- single Mo atom adsorbed at the B step edge (triangular microfacet) of Cu(111): RPBE (remark: the adatom is metastable, as it's lower once it enters or rearranges the surface) total-energy difference, adatom at the base of the step minus adatom on the terrace -0.723 eV
- lone Zn adatom at a step of Ir(100) whose edge runs along a close-packed row: r2SCAN+rVV10 total-energy difference, adatom at the base of the step minus adatom on the terrace -0.183 eV